Computed values

compound, system, method, remark, contribution of the assigned motion to the band [%]
(0001) surface of β-Si3N4 bearing 6.0 NH2 and 6.0 NH per square nanometer, "band of the twist of NH2 bonded to two Si (mixed with the Mo-N stretch of N bonded to Mo and Si; Si-N stretch of N bonded to Mo and Si; the lower in wavenumber of 2 such; one mode per cell) at the reacting site after the step N-MoF5* + N2H4 → N-MoF4(NHNH2)* + HF (earlier: MoF6 binds at N-H and loses F as HF; one surface proton had also moved), cell area 1.5 nm²", r²SCAN+rVV10, the product may have lower forms, 44
pristine Si(001)(2×1), "band of the twist of SiH2 bonded to C and Si (mixed with the rock of CH3 bonded to Si; one mode per cell) at the reacting site after the step SiH3CH3(g) → SiH2CH3* + H* (at the two atoms of one dimer (bare Si and bare Si)), cell area 2.4 nm²", r²SCAN+rVV10, the product may have lower forms, 68
(101)-oriented alpha-cristobalite SiO2 with 4.9 Q3 Si-OH surface sites per nm², "band of the Hf-Cl stretch of Cl bonded to Hf (the lower in wavenumber of 2 such; one mode per cell) at the reacting site after the step O-HfCl3* + N2H4 → O-HfCl2(NHNH2)* + HCl (earlier: HfCl4 binds at O-H and loses Cl as HCl), cell area 1.6 nm²", r²SCAN+rVV10, "the product may have lower forms; less sure, as it couples to atoms that were held", 78
"(NH2 + H)/AlN(10-10) at full coverage (one NH2 atop each surface Al, one H atop each surface N)", "band of the skeletal bend at CH2 bonded to C and N (mixed with the antisymmetric Hf-N stretch of N bonded to two C and Hf; skeletal bend at N bonded to two C and Hf; one mode per cell) at the reacting site after the step N-H* + Hf(NEtMe)4 → N-Hf(NEtMe)3* + HNEtMe, cell area 0.9 nm²", r²SCAN+rVV10, noisy force constants; the product may have lower forms, 27
hydroxylated m-HfO2(-111) with 2.3 terminal and 2.3 bridging OH groups per nm², "band of the bend of CH bonded to two C (mixed with the C-C stretch of CH bonded to two C; the 5th highest in wavenumber of 9 such; one mode per cell) at the reacting site after the step OH* + aniline → NHPh* + H2O, cell area 1.3 nm²", r²SCAN+rVV10, the product may have lower forms, 60